Calculations on AgNiSbXeF11 in C2/c with DFT-r2SCAN yield a crystallographic density Dx of 4.60 g/cm^3, a decomposition energy (negative if stable) of 51 meV per atom and a cohesive energy Ec of 3.10 eV/atom.
With DFT-r2SCAN, we obtain for La2PdIrO6 in P-1 a crystallographic density Dx of 8.25 g/cm^3, a decomposition energy (negative if stable) of 71 meV per atom and a cohesive energy Ec of 5.85 eV/atom.
Calculations on BaAcMgNbO6 in F-43m with DFT-r2SCAN yield a crystallographic density Dx of 7.20 g/cm^3 and a cohesive energy Ec of 6.38 eV/atom.
With r2SCAN+rVV10, we obtain for PbMgCd4O2(OH)6F4 in Pm a crystallographic density Dx of 5.76 g/cm^3, a decomposition energy (negative if stable) of 9 meV per atom and a cohesive energy Ec of 3.79 eV/atom.
With DFT-r2SCAN, we obtain for zinc-blende NiN a crystallographic density Dx of 6.14 g/cm^3, a cohesive energy Ec of 4.33 eV/atom and a N(EF) of 0.694 per eV per atom.
With r2SCAN+rVV10, we obtain for VSbF8 in P21 a crystallographic density Dx of 3.97 g/cm^3, a decomposition energy (negative if stable) of 11 meV per atom and a cohesive energy Ec of 4.29 eV/atom.
Experimentally, BCN (hexagonal) has a density of 2.257 g/cm³ (powder, X-ray density, sample 1 of 3, X-ray diffraction). Calculations on BCN in P2/m with DFT-r2SCAN yield a crystallographic density Dx of 3.50 g/cm^3 and a decomposition energy (negative if stable) of 167 meV per atom.
With r2SCAN+rVV10, we obtain for La3GaP4 in Pmc21 a crystallographic density Dx of 5.19 g/cm^3, a decomposition energy (negative if stable) of 59 meV per atom, a cohesive energy Ec of 5.17 eV/atom and a N(EF) of 0.03 per eV per atom.
With DFT-r2SCAN, we obtain for BaMo2O7 in P21/c (spin-unpolarized) a crystallographic density Dx of 5.36 g/cm^3 and a cohesive energy Ec of 5.78 eV/atom.
With r2SCAN+rVV10, we obtain for ScSn3Bi5 in P4/nmm a crystallographic density Dx of 9.03 g/cm^3, a decomposition energy (negative if stable) of 98 meV per atom, a cohesive energy Ec of 3.13 eV/atom and a N(EF) of 0.51 per eV per atom.
With DFT-r2SCAN, we obtain for AlHf2O3 in Pmma a crystallographic density Dx of 8.00 g/cm^3, a decomposition energy (negative if stable) of 77 meV per atom, a cohesive energy Ec of 7.04 eV/atom and a N(EF) of 0.09 per eV per atom.
Calculations on CdSb2 in I41/amd with r2SCAN+rVV10 yield a crystallographic density Dx of 5.70 g/cm^3, a decomposition energy (negative if stable) of 90 meV per atom, a cohesive energy Ec of 2.25 eV/atom and a N(EF) of 0.34 per eV per atom.